| crystal | case | method | remark | ²⁵Mg quadrupolar coupling constant C_Q [MHz] | integrated spin magnetization in the atom's Voronoi volume [electrons] |
|---|---|---|---|---|---|
| rock-salt magnesia | Na at the Mg position neighboring N at the O position, charge +1, spin 1/2, about Cs symmetry, nucleus: Mg with 5 O at 1.92 to 2.17 Å and 1 N at 1.96 Å, 1.96 Å from the atom with the most spin | PBEsol on HSE06 geometries | this charge is never the stable one | 12.2 | -0.003 |